Compound & Space group & Theory & Computed band gap [eV] \\
\hline
Cd3ZnTe4 & C2/m & SG4 & 0.0 \\